DFT results

the gas-phase dissociative ionization e⁻ + GeOCl2 → GeOCl⁺ + Cl + 2 e⁻
functional: r2SCAN-D4//ωB97X-D3(BJ)
remark: not checked against measurements
thermochemical threshold at 0 K: 12.85 eV

gas-phase conversion of Ga(C<sub>2</sub>H<sub>5</sub>)<sub>3</sub> to Ga(C<sub>2</sub>H<sub>5</sub>)<sub>2</sub>(SiH<sub>3</sub>) via silylation by SiH<sub>4</sub> with release of C<sub>2</sub>H<sub>6</sub>
functional: ωB97M-V//ωB97X-D3(BJ)
remark: not checked against measurements
activation enthalpy ΔH‡ at 298 K for the singlet pathway from isolated reactants: 136.7 kJ mol⁻¹

Mg-doped, O-deficient tetragonal Hf<sub>0.5</sub>Zr<sub>0.5</sub>O<sub>2</sub> (P42/nmc) with Mg on 6.25% of cation sites and compensating vacancies on 3.12% of O sites, Hf<sub>15</sub>Zr<sub>15</sub>Mg<sub>2</sub>O<sub>62</sub> SQS supercell, one configuration, matched to the polar phase's (111) plane at +2% biaxial strain, own lowest-energy orientation
functional: r2SCAN+rVV10
remark: not checked against measurements; the tetragonal cell is distorted, and is tetragonal only on average
orientationally averaged ε<sub>∞</sub>: 4.76

aqueous cleavage of the Si-Si bond of SiH2(OH)-SiH2CH3 (a cluster model of carbon-doped silicon) by HF, 1 M etchant, 3 more waters treated explicitly, associative channel
functional: r2SCAN-D4/SMD//B3LYP-D4
remark: this method missed its lab check; the change with temperature is unreliable
common logarithm of the transition-state theory (TST) rate per bond per second in 1 molar etchant at 80 °C: -2.9

hydroxylated (101) face of α-cristobalite SiO<sub>2</sub> with 4.9 OH nm⁻² present as single silanols, band of the Zr-Cl stretch of Cl bonded to Zr (mixed with the skeletal bend at Hf bonded to five O; one mode per cell) at the reacting site after the step Hf-O-H* + ZrCl4 → Hf-O-ZrCl3* + HCl (earlier: HfCl4 binds at O-H and loses Cl as HCl, then H2O replaces the grafted group's Cl with OH, releasing HCl (three times)), 1.6 nm² surface cell
functional: rev-vdW-DF2
remark: not checked against measurements; the product may have lower forms; less sure, as it couples to atoms that were held
surface-normal component of the infrared intensity per cell: 0.2 km/mol

bare Cu(111) slab, reaction Hf(NMe2)4 → C8H23HfN4* + H* (by C-H scission; Hf(NMe2)4 = tetrakis(dimethylamido)hafnium) at a full inhibitor layer of 1-hexyne (bound by BuCCH → C6H9* + ½ H2; 6.1 per nm²), surface cell area 1.48 nm²
functional: r2SCAN+rVV10
remark: not checked against measurements; a surface atom is drawn up, over an unknown barrier; from a constrained structure, not a true saddle
transition-state energy relative to the separated reactants: 3.95 eV
activation barrier relative to the adsorbed state: 4.42 eV

amorphous In-Ga-O with In:Ga = 1:1, O atom (bonded to 2 In and 2 Ga at 1.98 to 2.10 Å), pristine, quenched model 2
functional: LAK on r2SCAN geometries
remark: such values missed their lab check; a learned potential made the glass
oxygen-17 quadrupolar coupling C_Q: -1.75 MHz

reaction 1/2 [RuF5]2(g) + 5/2 N2H4(g) → Ru(s) + 5/2 NHNH(g) + 5 HF(g)
functional: rev-vdW-DF2
remark: this method missed its lab check, putting depositions too far uphill
electronic energy change of the reaction, ΔE: -0.10 eV
Gibbs free energy of reaction at 200 °C and 1 bar partial pressure of each gas: -3.58 eV
Gibbs free energy of reaction at 300 °C and 1 bar partial pressure of each gas: -4.21 eV
Gibbs free energy of reaction at 400 °C and 1 bar partial pressure of each gas: -4.85 eV

short-circuited metal-insulator-metal stack (metal: Al(111), insulator: wurtzite AlN(0001)), 10 cation monolayers numbered in the direction of the polarization, single-domain state, abrupt contacts to face-centred cubic Al strained onto the film
functional: r2SCAN+rVV10
remark: not checked against measurements; an electrode reconstructed
out-of-plane component of the cation–anion relative polar displacement for cation layer 1: 0.58 Å
out-of-plane component of the cation–anion relative polar displacement for cation layer 2: 0.59 Å
out-of-plane component of the cation–anion relative polar displacement for cation layer 3: 0.59 Å
out-of-plane component of the cation–anion relative polar displacement for cation layer 4: 0.59 Å
out-of-plane component of the cation–anion relative polar displacement for cation layer 5: 0.59 Å
out-of-plane component of the cation–anion relative polar displacement for cation layer 6: 0.59 Å

amorphous In-Ga-Zn-O (In:Ga:Zn = 1:3:2), O atom (bonded to 1 Ga and 2 Zn; 3.61 Å from the defect) at interstitial H (charge +1; as a hydroxyl; nearest metals Zn at 2.4 Å, Zn at 2.5 Å, Ga at 2.6 Å, Zn at 2.7 Å and In at 2.7 Å)
functional: HSE06 on r2SCAN geometries
remark: such values missed their lab check; a learned potential made the glass
oxygen-17 quadrupolar coupling C_Q: 5.64 MHz

bare TiN(100) surface, surface Ti atom (bonded to 5 N, and to C of the adsorbate; level with the adsorbate-free surface's top heavy atom; one of 2 alike) beside intact adsorbed hexafluorobutadiene, coverage 0.86 × 10¹⁴ cm⁻²
functional: r2SCAN on r2SCAN+rVV10 geometries
remark: partly dissociated, with a bond stretched by over 18%; at best metastable, as a reacted form is lower
Bader effective charge of titanium in the ground state: 1.89 e
QTAIM charge of Ti in the presence of the core hole, including the hole's charge: 1.51 e

junction of amorphous HfO<sub>2</sub> and amorphous SiO<sub>2</sub> between TiN(001) slabs with its oxygen content raised by 1.7 atoms per square nanometer, Ti atom (bonded to 6 N at 1.88 to 2.41 Å; bonded to the added N; 0.3 Å outside the electrode's outer plane against the amorphous HfO2) at interstitial N (2.1 Å into the amorphous HfO2 from the electrode's outer plane) in a stack
functional: LAK ΔSCF on r2SCAN geometries
remark: atoms' shifts narrowly missed their lab check; one small model of the interface; includes a wider rearrangement of the stack
BE(Ti 2p3/2) from the Fermi level after calibration against a single measured line: 455.74 eV
Ti 2p BE shift vs. the mean BE inside the defect-free electrode: 0.74 eV

CoSi<sub>2</sub> in Fm-3m, cubic, freestanding (111) thin film (t = 3.07 nm), 30 atomic layers, Si termination top and bottom, bulk-truncated d<sub>12</sub>(Si–Co) = 0.77 Å, ordered O adatoms (8.2 nm⁻²) on the top face only, 300 K, I ∥ [10-1]
functional: r²SCAN
remark: not checked against measurements
width-normalized ballistic conductance: 29.6 G₀/nm
G<sub>ballistic</sub>/A: 0.747 ×10¹⁵ S/m²
ballistic conductance per unit area relative to bulk: 0.936
σ/σ<sub>bulk</sub> in the constant relaxation time approximation with τ = τ<sub>bulk</sub>: 0.744
ballistic conductance relative to the clean film along the same crystal direction: 0.987

amorphous In-Ga-O with In:Ga = 2:1, O atom (bonded to 3 In and 1 Ga; 2.56 Å from the defect) at an O vacancy (charge 0; the missing O was bonded to 4 In; nearest metals In at 1.9 Å, In at 2.1 Å, In at 2.2 Å, In at 2.6 Å and In at 3.6 Å)
functional: LAK on r2SCAN geometries
remark: such values missed their lab check; a learned potential made the glass; it may ionize in a larger cell
oxygen-17 quadrupolar coupling C_Q: 2.18 MHz

otherwise H-covered Si(001)-2×1, reaction BH3(g) → BH2* + H* (dissociative adsorption; BH2 goes to the Ge atom and H to the Si atom) at the two atoms of one dimer (bare Si and bare Ge), 2.36 nm² cell
functional: ωB97M-V//r2SCAN+rVV10
remark: not checked against measurements; other bonds change too
E<sub>rxn</sub> (product vs. separated reactants): -2.09 eV

the gas-phase dissociative electron attachment e⁻ + SiH3(CH2SiMe3) → SiH2(CH2SiMe3)⁻ + H
functional: ωB97M-V//ωB97X-D3(BJ)
remark: not checked against measurements
thermochemical threshold at 0 K: 2.56 eV

clean TiSi<sub>2</sub>(001) with the C54 structure, reaction MoO2Cl2 → MoO2Cl* + Cl* at a full inhibitor layer of pyridine (bound by pyridine → C5H4N* + H*; 3.8 per nm²), less one molecule per cell,, lateral cell area 1.57 nm², under 10 Pa of gas
functional: transition-state theory on r2SCAN+rVV10
remark: not checked against measurements; from a constrained structure, not a true saddle; other bonds change too; the slab has a lower form; with estimated vibrations
log10(k<sub>rev</sub>/s⁻¹) at 400 °C: 11.6

the reaction Mo(CH2CHCH2)3* → Mo(CH2CHCH2)2* + CH2CHCH2* on Mo(110)
functional: RPBE//rev-vdW-DF2
remark: this method puts whole depositions too far uphill
ΔE<sub>rxn</sub> (species adsorbed separately): -1.07 eV

oxygen vacancy in amorphous InGaZnO<sub>4</sub> (cooling rate 3 K/ps), realization no. 7 of the 168-atom cell, electron chemical potential at the CBM, atomic reference ½O<sub>2</sub>
functional: HSE
remark: a learned potential made the glass; not checked against measurements
formation energy at the most stable site in charge state +2: 2.70 eV
formation energy at the most stable site in charge state 0: 2.36 eV

monoclinic HfO<sub>2</sub> in P2<sub>1</sub>/c, monoclinic, substitutional copper impurity at the hafnium site, charge -2, spin 1/2, about C1 symmetry, nucleus: Hf with 7 O at 2.01 to 2.27 Å, 3.6 Å from the atom with the most spin
functional: r2SCAN on HSE06 geometries
site spin magnetisation (Voronoi-cell integration): 0.003 electrons

WO3 in P21/c, S on O's site, on the 4e site with 2 W neighbours at a mean 1.97 Å
functional: r²SCAN
distance between S and its nearest neighbor O in the +6 charge state: 1.56 Å
S off-site displacement, q = +6: 2.09 Å
distance between S and its nearest neighbor O in the +4 charge state: 1.64 Å
S off-site displacement, q = +4: 1.73 Å
distance between S and its nearest neighbor W in the 0 charge state: 2.17 Å
S off-site displacement, q = 0: 0.66 Å

H interstitial in an amorphous In-Zn mixed oxide (In:Zn = 1:1 by moles of metal), realization no. 2 of the 162-atom cell, electron chemical potential at the CBM, atomic reference ½H<sub>2</sub>
functional: HISS
remark: a learned potential made the glass; not checked against measurements
formation energy at the most stable site in charge state +1: -1.12 eV
most-stable-site formation energy (charge -1, only hydridic H counted at -1): 0.52 eV

the aqueous cleavage of the Ge-O bond of GeCl3-OGeH3 (a cluster model of GeO2) by HF, 3 further explicit waters, etchant at 1 mol/L, associative path
functional: ωB97M-V/SMD//B3LYP-D4
remark: this method missed its lab check
maximum Gibbs energy rise from the reactants or any minimum to a later transition state at 25 °C: 42.9 kJ mol⁻¹
common logarithm of the transition-state theory (TST) rate per bond per second in 1 molar etchant at 25 °C: 5.3
log10 of the bimolecular Eyring rate constant per bond (L mol⁻¹ s⁻¹, 25 °C, dilute limit): 5.3

CH<sub>3</sub>C(CH<sub>3</sub>)N on the Ni/Si-terminated NiSi(010) surface (b < a < c setting)
functional: RPBE//rev-vdW-DF2
remark: the same calculation in rev-vdW-DF2 missed its lab check
formation energy relative to CH<sub>4</sub>(g), NH<sub>3</sub>(g) and H<sub>2</sub>(g): 2.72 eV